1. Ba2Si5N8 (Pmn2_1), free carriers (electrons): r2SCAN+SOC absolute Seebeck coefficient S(T = 300 K) at doping level N = 1e+18 cm⁻³ -589 μV/K, absolute Seebeck coefficient S(T = 300 K) at doping level N = 1e+19 cm⁻³ -391 μV/K, absolute Seebeck coefficient S(T = 300 K) at doping level N = 1e+20 cm⁻³ -196 μV/K, absolute Seebeck coefficient S(T = 300 K) at doping level N = 1e+21 cm⁻³ -46 μV/K
2. KInTe2 (I4/mcm), valence-band holes: HSE06+SOC absolute Seebeck coefficient S(T = 300 K) at doping level N = 1e+18 cm⁻³ 582 μV/K, absolute Seebeck coefficient S(T = 300 K) at doping level N = 1e+19 cm⁻³ 385 μV/K, absolute Seebeck coefficient S(T = 300 K) at doping level N = 1e+20 cm⁻³ 193 μV/K, absolute Seebeck coefficient S(T = 300 K) at doping level N = 1e+21 cm⁻³ 51 μV/K
3. barium hexafluorohafnate (Cmme), valence-band holes: HSE06+SOC absolute Seebeck coefficient S(T = 300 K) at doping level N = 1e+18 cm⁻³ 673 μV/K, absolute Seebeck coefficient S(T = 300 K) at doping level N = 1e+19 cm⁻³ 476 μV/K, absolute Seebeck coefficient S(T = 300 K) at doping level N = 1e+20 cm⁻³ 284 μV/K, absolute Seebeck coefficient S(T = 300 K) at doping level N = 1e+21 cm⁻³ 123 μV/K
4. PuBr3-type neodymium tribromide, free carriers (electrons): r2SCAN+SOC absolute Seebeck coefficient S(T = 300 K) at doping level N = 1e+18 cm⁻³ -507 μV/K, absolute Seebeck coefficient S(T = 300 K) at doping level N = 1e+19 cm⁻³ -310 μV/K, absolute Seebeck coefficient S(T = 300 K) at doping level N = 1e+20 cm⁻³ -131 μV/K, absolute Seebeck coefficient S(T = 300 K) at doping level N = 1e+21 cm⁻³ -35 μV/K
5. BaSr(CO3)2 (C2/c), free carriers (electrons): HSE06+SOC absolute Seebeck coefficient S(T = 300 K) at doping level N = 1e+18 cm⁻³ -520 μV/K, absolute Seebeck coefficient S(T = 300 K) at doping level N = 1e+19 cm⁻³ -326 μV/K, absolute Seebeck coefficient S(T = 300 K) at doping level N = 1e+20 cm⁻³ -157 μV/K, absolute Seebeck coefficient S(T = 300 K) at doping level N = 1e+21 cm⁻³ -43 μV/K
6. MgCuP (Pnma), holes: HSE06+SOC absolute Seebeck coefficient S(T = 300 K) at doping level N = 1e+18 cm⁻³ 476 μV/K, absolute Seebeck coefficient S(T = 300 K) at doping level N = 1e+19 cm⁻³ 280 μV/K, absolute Seebeck coefficient S(T = 300 K) at doping level N = 1e+20 cm⁻³ 106 μV/K, absolute Seebeck coefficient S(T = 300 K) at doping level N = 1e+21 cm⁻³ 27 μV/K
7. costibite cobalt sulfoantimonide (Pmn2_1), valence-band holes: r2SCAN+SOC (remark: The undoped crystal's own electrons and holes change the coefficient by 10 μV/K or more up to 10²⁰ per cm³ at 300 K, up to 10²⁰ at 600 K and up to 10²⁰ at 900 K, and the second set's often at heavier doping and lower temperature too. Those values, of which some even have their sign reversed, hang on the overlap, and on giving electrons and holes the same relaxation time. r2SCAN can close a real gap. HSE06 gives these bands a gap of 0.58 eV) absolute Seebeck coefficient S(T = 300 K) at doping level N = 1e+18 cm⁻³ 22 μV/K, absolute Seebeck coefficient S(T = 300 K) at doping level N = 1e+19 cm⁻³ 33 μV/K, absolute Seebeck coefficient S(T = 300 K) at doping level N = 1e+20 cm⁻³ 86 μV/K, absolute Seebeck coefficient S(T = 300 K) at doping level N = 1e+21 cm⁻³ 28 μV/K
8. ScVO4 (P2/c), holes: HSE06+SOC absolute Seebeck coefficient S(T = 300 K) at doping level N = 1e+18 cm⁻³ 617 μV/K, absolute Seebeck coefficient S(T = 300 K) at doping level N = 1e+19 cm⁻³ 420 μV/K, absolute Seebeck coefficient S(T = 300 K) at doping level N = 1e+20 cm⁻³ 229 μV/K, absolute Seebeck coefficient S(T = 300 K) at doping level N = 1e+21 cm⁻³ 72 μV/K
9. CdC2O4·3H2O (P-1), free carriers (electrons): HSE06+SOC (remark: The electrons are so heavy that they may hop rather than move in bands, which the calculation assumes) absolute Seebeck coefficient S(T = 300 K) at doping level N = 1e+18 cm⁻³ -744 μV/K, absolute Seebeck coefficient S(T = 300 K) at doping level N = 1e+19 cm⁻³ -546 μV/K, absolute Seebeck coefficient S(T = 300 K) at doping level N = 1e+20 cm⁻³ -347 μV/K, absolute Seebeck coefficient S(T = 300 K) at doping level N = 1e+21 cm⁻³ -149 μV/K
10. tetragonal CsAgCl2, valence-band holes: HSE06+SOC absolute Seebeck coefficient S(T = 300 K) at doping level N = 1e+18 cm⁻³ 671 μV/K, absolute Seebeck coefficient S(T = 300 K) at doping level N = 1e+19 cm⁻³ 472 μV/K, absolute Seebeck coefficient S(T = 300 K) at doping level N = 1e+20 cm⁻³ 274 μV/K, absolute Seebeck coefficient S(T = 300 K) at doping level N = 1e+21 cm⁻³ 85 μV/K
11. Y2ZnS4 thiospinel, free carriers (electrons): r2SCAN+SOC absolute Seebeck coefficient S(T = 300 K) at doping level N = 1e+18 cm⁻³ -326 μV/K, absolute Seebeck coefficient S(T = 300 K) at doping level N = 1e+19 cm⁻³ -146 μV/K, absolute Seebeck coefficient S(T = 300 K) at doping level N = 1e+20 cm⁻³ -41 μV/K
12. monoclinic CoSb2 (P21/c), electrons: r2SCAN+SOC (remark: The undoped crystal's own electrons and holes change the coefficient by 10 μV/K or more up to 10²¹ per cm³ at 300 K, up to 10²¹ at 600 K and up to 10²¹ at 900 K, and the second set's often at heavier doping and lower temperature too. Those values, of which some even have their sign reversed, hang on the overlap, and on giving electrons and holes the same relaxation time. HSE06 gives these bands no gap) absolute Seebeck coefficient S(T = 300 K) at doping level N = 1e+18 cm⁻³ 1 μV/K, absolute Seebeck coefficient S(T = 300 K) at doping level N = 1e+19 cm⁻³ -2 μV/K, absolute Seebeck coefficient S(T = 300 K) at doping level N = 1e+20 cm⁻³ -31 μV/K, absolute Seebeck coefficient S(T = 300 K) at doping level N = 1e+21 cm⁻³ -70 μV/K